{"compound": "GeSb2Te4", "space_group": "#160", "system": "+2.25% shear deformation between [1-100] and [0001]", "method": "rVV10", "lowest zone-center optical phonon frequency (negative if imaginary) [1/cm]": 31.00}
{"compound": "Au2Mn", "space_group": "#12", "method": "r2SCAN+rVV10", "average volume per atom [Å³ per atom]": 16.4}
{"compound": "CsAg2TlCl4", "space_group": "#10", "method": "B3PW91", "theoretical direct band gap [eV]": 3.570}
{"compound": "TiSn3S4Se4", "space_group": "#156", "method": "r2SCAN+D3(BJ)", "formation energy [eV per atom]": -0.69}